Calculated properties

gaseous RuO⁺ (doublet, cation of: ruthenium monoxide) was studied in ωB97M-V//ωB97X-D3(BJ) (remark: a ground state's spin is unsure), where its electronic spin-state splitting E$_{quartet}$ − E$_{doublet}$ equals 0.01 eV.
gaseous Ru(MeCp)(NH2)⁻ (doublet, anion of: amido(methylcyclopentadienyl)ruthenium) was studied in B2GP-PLYP-D3(BJ)//ωB97X-D3(BJ), where its electronic spin-state splitting E$_{quartet}$ − E$_{doublet}$ equals 0.85 eV.